First-principles data

GGA-PBE gives PbZrO₂Se (space group P4mm, No. 99) (remark: doubtful) an electron band mass of 0.61 m_0.
LDA gives titanium orthosilicate (space group Cmmm, No. 65) an electron band mass of 0.81 m_0.
PBE+D3(BJ) predicts that W2Mo2S3Se5 (space group P3m1) (+0.75% biaxial strain in the (0001) plane) (remark: doubtful) has an electron band mass of 0.58 m_0.
GGA-PBE gives 14H-SiC (space group P3m1) (-1.5% biaxial strain in the (10-10) plane) an electron band mass of 0.45 m_0. In the lab, unstrained SiC (phase not stated) shows an electron mass of 0.6 m_e.
mBJ predicts that InSc₂N₃ (space group P3m1, No. 156) (using the InGa₂N₃ cell parameters) has an electron band mass of 0.45 m_0.
GGA-PBEsol predicts that ZnS (space group P3m1) has an electron band mass of 0.17 m_0. In experiments on ZnS (phase not stated), the electron mass is 0.28 m_e (at Γ).
GGA-PBEsol gives ordered AlP₀.₆As₀.₄ (space group I-4m2, No. 119) (remark: doubtful) an electron band mass of 0.36 m_0.
r²SCAN gives PbZrO3 (space group P4mm) (+3.6% biaxial strain in the (100) plane) an electron band mass of 0.35 m_0.
optB88-vdW predicts that Li₄TaBiNb₂O₁₂ (space group R3, No. 146) (uniaxial strain ∥ [0001]: +3%) has an electron band mass of 2.38 m_0.
optB86b-vdW gives PbSrTi₂O₆ (space group Pmm2, No. 25) (remark: doubtful) an electron band mass of 0.95 m_0.
GGA-PBEsol gives cadmium metastannate (space group R32, No. 155) ((0001) plane strained biaxially by +1.5%) an electron band mass of 0.14 m_0.
GGA-PBEsol gives β-Si3N4 (space group P63/m) (+2.25% biaxial strain in the (0001) plane) (remark: doubtful) an electron band mass of 0.81 m_0. In the lab, Si3N4 (amorphous) shows an electron mass of 0.5 m_e (film, approximate value).
GGA-PBEsol gives LaYSc₂O₆ (space group Cm, No. 8) (uniaxial strain ∥ [100]: +0.75%) an electron band mass of 1.40 m_0.
LDA gives SnGeSi₂O₈ (space group Pm, No. 6) an electron band mass of 0.34 m_0.
r²SCAN predicts that CdHgZn₂S₄ (space group P3m1, No. 156) ((0001)-plane biaxial strain: -3%, cell clamped out of plane) has an electron band mass of 0.14 m_0.
PBE+D3(BJ) gives sodium tetrahydroxyborate (space group P2₁/c, No. 14) (P = 1 GPa) an electron band mass of 0.54 m_0.
GGA-PBE predicts that Mg₃CdZn₂Se₆ (space group P3m1, No. 156) has an electron band mass of 0.13 m_0.
LDA+U predicts that CdMnTi2O6 (space group R3) has an electron band mass of 2.29 m_0.
LDA gives YSc₂AlN₄ (space group Cm, No. 8) ((100) plane strained biaxially by -1.5%) (remark: doubtful: the gap is so narrow that the bands may be inverted) an electron band mass of 0.24 m_0.
GGA-PBE gives Ag₂TaNbO₆ (space group R3, No. 146) an electron band mass of 0.71 m_0.
r2SCAN+D3(BJ) predicts that cubic LaAlO3 (space group Pm-3m) (+3% uniaxial strain along [110], other dimensions held) has an electron band mass of 0.55 m_0.
r2SCAN+D3(BJ)-ATM predicts that NaLiGa₂Se₄ (space group C222₁, No. 20) (uniaxial strain ∥ [010]: +1%) has an electron band mass of 0.29 m_0.
PBE+D3(BJ) predicts that In₃GaSe₃S (space group P3m1, No. 156) ((0001) plane strained biaxially by -0.5%) has an electron band mass of 0.09 m_0.
LDA gives Ge₄S₂SeTe (space group Pm, No. 6) (remark: doubtful) an electron band mass of 0.43 m_0.
r²SCAN gives cubic perovskite barium titanate (uniaxial strain ∥ [111]: -1%) an electron band mass of 0.62 m_0. Measurements on unstrained BaTiO3 (P4mm) find an electron mass of 6.5 m_e.
rSCAN gives tsumgallite (HGaO₂) an electron band mass of 0.31 m_0.
GGA-PBEsol gives InB2N2P (space group Cm) (remark: doubtful) an electron band mass of 0.80 m_0.
GGA-PBE predicts that Cs₂In₂Br₃F₃ (space group R3m, No. 160) ((0001) plane strained biaxially by +3.6%) has an electron band mass of 0.70 m_0.
GGA-PBEsol gives Hf2TiSiO8 (space group I-4m2) an electron band mass of 1.67 m_0.
r²SCAN gives gamma-tin nitride an electron band mass of 0.12 m_0.
GGA-PBEsol predicts that SiCO4 (space group P2) (-3.6% biaxial strain in the (010) plane) has an electron band mass of 0.59 m_0.
GGA-PBEsol predicts that chalcopyrite ZnSnP2 (space group I-42d) has an electron band mass of 0.07 m_0.